[DFT (r2SCAN)] orthorhombic Ir₃Cr (001) surface (Pmmn), 9.3 Å film: surface formation energy = 3.1 J/m2
[DFT (r2SCAN)] rhombohedral Sn₃AgAu₃ (101̄1) surface (R3̄), 12.9 Å film: surface formation energy = 0.6 J/m2
[revTPSS] NiAs-type magnesium telluride (112̄0) surface, 12.5 Å film (remark: doubtful: it includes the strain energy of another functional's geometry): surface formation energy = 0.5 J/m2
[hybrid DFT (HSE06)] orthorhombic AlGaAsSb (010) surface (Pmc2₁), 7.2 Å film: surface formation energy = 0.5 J/m2
[PBEsol+D3(BJ)] cubic BiAgSr₂ (110) surface (Fm3̄m), 11.2 Å film: surface formation energy = 1.0 J/m2
[DFT-PBEsol] orthorhombic CdCa₂As₂ (010) surface (Cmc2₁), 16.2 Å film: surface formation energy = 0.8 J/m2
[SevenNet-0 (machine-learned potential)] orthorhombic Co₃IrRu (010) surface (Imm2), 3.5 Å film: surface formation energy = 2.0 J/m2
[DFT (r2SCAN)] rhombohedral AuHfN (101̄1) surface (R3̄m), 12.1 Å film (remark: doubtful: the cells may differ in a second way, such as a distortion that only some of them made, so their differences needn't come from the stated change): surface formation energy = 1.3 J/m2
[DFT-PBEsol] fluorite-type Ga₂Au (111) surface, 10.5 Å film: surface formation energy = 0.8 J/m2
[DFT (LDA)] monoclinic RuAsTe (001) surface (P2₁/c), 14.7 Å film (remark: doubtful: it includes the strain energy of another functional's geometry): surface formation energy = 1.3 J/m2
[optB88-vdW] Sr4SbBr5 (C2/m), (010) surface, 9.2 Å film (remark: doubtful: it includes the strain energy of another functional's geometry): surface formation energy = 0.5 J/m2
[BEEF-vdW] tetragonal Sn₄AuNi (101) surface (P4/mmm), 14.9 Å film (remark: doubtful: it includes the strain energy of another functional's geometry): surface formation energy = 0.4 J/m2
[DFT (r2SCAN)] tetragonal Ni₄Pd₄Rh (110) surface (I4/mmm), 5.6 Å film: surface formation energy = 1.8 J/m2
[DFT-PBEsol] Ba2AuCu (Amm2), (010) surface, 4.5 Å film: surface formation energy = 0.5 J/m2
[DFT-PBEsol] Ta2AlO6 (P42/mnm), (100) surface, 9.3 Å film: surface formation energy = 1.1 J/m2
[DFT (r2SCAN)] tetragonal Pd₂Pt₅Mg (100) surface (I4/mmm), 5.8 Å film: surface formation energy = 2.0 J/m2
[DFT-PBEsol] hexagonal ZnCaPH (112̄0) surface (P6₃mc), 9.9 Å film: surface formation energy = 0.8 J/m2
[PET-OMat-S (machine-learned potential)] tetragonal Pd₆MnMg (100) surface (I4mm), 7.8 Å film: surface formation energy = 1.4 J/m2
[optB88-vdW] BaZn2Sb2 (P-3m1), (11-20) surface, 4.5 Å film (remark: doubtful: it includes the strain energy of another functional's geometry): surface formation energy = 0.5 J/m2
[DFT-PBEsol] Cu2Ru3O8 (C2/m), (100) surface, 14.1 Å film (remark: doubtful): surface formation energy = 0.3 J/m2
[DFT (r2SCAN)] tetragonal Al₂Zr₃ (100) surface (P4₂/mnm), 7.6 Å film: surface formation energy = 2.0 J/m2
[r²SCAN+SOC] orthorhombic InMgCa (001) surface (Pnma), 8.7 Å film: surface formation energy = 0.8 J/m2
[hybrid DFT (HSE06)] monoclinic AgAsO₃ (110) surface (C2/m), 12.2 Å film (remark: doubtful: it includes the strain energy of another functional's geometry): surface formation energy = 0.5 J/m2
[SevenNet-l3i5 (machine-learned potential)] Ti5PdSb2 (I4/mcm), (100) surface, 10.4 Å film: surface formation energy = 1.2 J/m2
[SOGGA] orthorhombic Co₃MoW₂ (110) surface (Pmm2), 8.5 Å film (remark: doubtful: it includes the strain energy of another functional's geometry): surface formation energy = 3.0 J/m2
[DFT (r2SCAN)] rhombohedral AuPt₂Fe (112̄0) surface (R3̄m), 6.9 Å film: surface formation energy = 1.8 J/m2
[hybrid DFT (HSE06)] tetragonal Ga₂PdMn (110) surface (P4/mmm), 3.9 Å film (remark: doubtful: it includes the strain energy of another functional's geometry): surface formation energy = 0.9 J/m2
[r²SCAN+D3(BJ)-ATM] monoclinic In₄AsSb₃ (010) surface (C2/m), 4.2 Å film (remark: doubtful: it includes the strain energy of another functional's geometry): surface formation energy = 0.5 J/m2
[EAM (force field)] rhombohedral Ni₅PdCo (112̄0) surface (R3m), 6.3 Å film: surface formation energy = 1.9 J/m2
[BLYP] PdCu3 (I4/mmm), (100) surface, 3.7 Å film (remark: doubtful: it includes the strain energy of another functional's geometry): surface formation energy = 1.2 J/m2
[hybrid DFT (HSE06)] SrAu2Cu (R-3m), (10-10) surface, 5.1 Å film (remark: doubtful: it includes the strain energy of another functional's geometry): surface formation energy = 0.8 J/m2
[DFT-PBEsol] monoclinic Pb₄O₂SBr₂ (010) surface (C2/m), 4.1 Å film: surface formation energy = 0.3 J/m2